Calculated properties

CsRb2InF6 [C2/c] / r2SCAN / mass density 3.97 g/cm3 / energy relative to competing phases 27 meV per atom / cohesive energy of the solid 3.94 eV per atom
Ag2RuO4 [Fd-3m] / r2SCAN / mass density 6.50 g/cm3 / energy relative to competing phases 63 meV per atom / cohesive energy of the solid 3.90 eV per atom
HfSeS [P-3m1] / r²SCAN+rVV10 / mass density 6.74 g/cm3 / energy relative to competing phases 2 meV per atom
Ni2MnTeO6 [R3] / r²SCAN+U / mass density 6.09 g/cm3 / energy relative to competing phases 34 meV per atom